First-principles data

Calculations on the reaction O-H* + HfCp(OMe)3 → O-Hf(OMe)3* + CpH (HfCp(OMe)3 = (cyclopentadienyl)trimethoxohafnium) on wurtzite CoO(0001) with 5.7 bridging OH per nm² (a model of cobalt's native oxide) (1.40 nm² cell, gas at 10 Pa) with transition-state theory on r2SCAN+rVV10 (remark: this method missed its lab check on sticking probabilities; includes a rearrangement of the surface; other bonds change too; with estimated vibrations) yield a log10(r_net / s⁻¹) per site at 150 °C, competing reactions neglected of 4.1, a log10(r_net / s⁻¹) per site at 250 °C, competing reactions neglected of 4.1, a log10(r_net / s⁻¹) per site at 350 °C, competing reactions neglected of 4.1 and a log10(r_net / s⁻¹) per site at 450 °C, competing reactions neglected of 4.0.
With transition-state theory on ωB97M-V//r2SCAN+rVV10, we obtain for the reaction Mo(CO)6 → Mo(CO)5* + CO at a full inhibitor layer of butanoic acid (bound by nPrCOOH + NH2* → C4H7O2* + NH3; 4.3 per nm²), less one molecule per cell, on amorphous Si3N4 with surface densities of 4.3 NH2 and 4.3 NH per nm² (1.16 nm² cell, gas at 10 Pa) (remark: not checked against measurements; an unconfirmed saddle; its edge-sharing tetrahedra may be unusually reactive; one patch of a glass that a learned potential made; the separated products may be too high; the slab has a lower form; with estimated vibrations) a log10(r_net / s⁻¹) per site at 150 °C, competing reactions neglected of -12.6, a log10(r_net / s⁻¹) per site at 250 °C, competing reactions neglected of -10.3 and a log10(r_net / s⁻¹) per site at 350 °C, competing reactions neglected of -8.7.
Calculations on the reaction O-H* + HfCl4 → O-HfCl3* + HCl at a full inhibitor layer of hexanethiol (bound by HexSH + OH* → C6H13S* + H2O; 4.2 per nm²), less one molecule per cell, on amorphous HfO2 surface bearing 6.7 OH groups per nm² (1.19 nm² cell, gas at 10 Pa) with transition-state theory on rev-vdW-DF2//r2SCAN+rVV10 (remark: not checked against measurements; a higher saddle may lie on the way; an unconfirmed saddle; one patch of a glass that a learned potential made; the separated products may be too high; with estimated vibrations) yield a log10(r_net / s⁻¹) per site at 150 °C, competing reactions neglected of 4.1, a log10(r_net / s⁻¹) per site at 250 °C, competing reactions neglected of 4.1 and a log10(r_net / s⁻¹) per site at 350 °C, competing reactions neglected of 4.1.
Calculations on the reaction RuO4 → RuO4* (between the inhibitors) at a full inhibitor layer of benzotriazole (bound by benzotriazole → C6H4N3* + ½ H2; 5.0 per nm²), less one molecule per cell, on TiN(100) (clean surface) (1.78 nm² cell, gas at 10 Pa) with transition-state theory on rev-vdW-DF2//r2SCAN+rVV10 (remark: not checked against measurements; from a constrained structure, not a true saddle; the adsorbed precursor is ionized, so this holds only at about one per cell; the top may be a constrained point on the way into the layer; with estimated vibrations) yield a log10(r_net / s⁻¹) per site at 150 °C, competing reactions neglected of -6.8, a log10(r_net / s⁻¹) per site at 250 °C, competing reactions neglected of -5.4 and a log10(r_net / s⁻¹) per site at 350 °C, competing reactions neglected of -4.4.
Calculations on the reaction O-H* + Ru(EtCp)(dmpd) → O-Ru(EtCp)* + Hdmpd (Ru(EtCp)(dmpd) = (2,4-dimethylpentadienyl)(ethylcyclopentadienyl)ruthenium) at a full inhibitor layer of (dimethylamino)trimethylsilane (bound by SiMe3(NMe2) + H* → SiC3H9* + C2H7N; 0.7 per nm²) on methylated a-SiO2 slab modeling SiOCH, bearing 2.8 Si-CH3 groups and 1.4 OH groups per nm² (1.45 nm² cell, gas at 10 Pa) with transition-state theory on ωB97M-V//r2SCAN+rVV10 (remark: not checked against measurements; from a constrained structure, not a true saddle; one patch of a glass that a learned potential made; the slab may have a lower form; the top may be a constrained point on the way into the layer; with estimated vibrations) yield a log10(r_net / s⁻¹) per site at 150 °C, competing reactions neglected of -14.4, a log10(r_net / s⁻¹) per site at 250 °C, competing reactions neglected of -11.7 and a log10(r_net / s⁻¹) per site at 350 °C, competing reactions neglected of -10.0.
Calculations on the reaction Ru(PhEt)(Et-chd) → Ru(PhEt)* + Et-chd* (Ru(PhEt)(Et-chd) = (1-ethyl-1,4-cyclohexadiene)(ethylbenzene)ruthenium) at a full inhibitor layer of pyridine (bound by pyridine → pyridine*; 2.5 per nm²) on bare Ru(0001) surface (1.57 nm² cell, gas at 10 Pa) with transition-state theory on r2SCAN+rVV10 (remark: not checked against measurements; from a constrained structure, not a true saddle; the final products' energy is unknown; the inhibitors move aside, over an unknown barrier; with estimated vibrations) yield a log10(r_net / s⁻¹) per site at 150 °C, competing reactions neglected of -47.1, a log10(r_net / s⁻¹) per site at 250 °C, competing reactions neglected of -38.2 and a log10(r_net / s⁻¹) per site at 350 °C, competing reactions neglected of -32.1.
Calculations on the reaction O-H* + BuCHCH2 → O-(BuCHCH2·H)* (BuCHCH2 = 1-hexene) on amorphous Al2O3 surface bearing 7.2 OH groups per nm² (1.11 nm² cell, gas at 10 Pa) with transition-state theory on ωB97M-V//r2SCAN+rVV10 (remark: r2SCAN+rVV10 missed its lab check on sticking probabilities; one patch of a glass that a learned potential made; the product can fall back, so it assumes a further step that takes 1 s; the slab has a lower form) yield a log10(r_net / s⁻¹) per site at 150 °C, competing reactions neglected of -14.2, a log10(r_net / s⁻¹) per site at 250 °C, competing reactions neglected of -11.9, a log10(r_net / s⁻¹) per site at 350 °C, competing reactions neglected of -10.4 and a log10(r_net / s⁻¹) per site at 450 °C, competing reactions neglected of -9.5.
Calculations on the reaction MoCl5 → MoCl4* + Cl* at a full inhibitor layer of tris(dimethylamino)(methyl)silane (bound by SiMe(NMe2)3 → SiC5H15N2* + C2H6N*; 1.3 per nm²) on bare W(110) surface (1.48 nm² cell, gas at 10 Pa) with transition-state theory on optB88-vdW//r2SCAN+rVV10 (remark: not checked against measurements; the inhibitors move aside, over an unknown barrier; the product can fall back, so it assumes a further step that takes 1 s; with estimated vibrations) yield a log10(r_net / s⁻¹) per site at 250 °C, competing reactions neglected of -1.6, a log10(r_net / s⁻¹) per site at 400 °C, competing reactions neglected of -1.0 and a log10(r_net / s⁻¹) per site at 550 °C, competing reactions neglected of -0.6.